DFT results

HSE06 hybrid DFT gives C on B's site next to a vacancy of B in h-BN (P63/mmc) (at the measured lattice, charge -1, spin 1/2, about Cs symmetry, nucleus: B with 3 N at 1.38 to 1.47 Å, 2.86 Å from the atom with the most spin) (remark: in a test radical the isotropic part was over 25% off the all-electron value) an isotropic ¹¹B hyperfine coupling a of -8.80 MHz and an axial ¹¹B hyperfine coupling b (A∥ = a + 2b) of 3.24 MHz.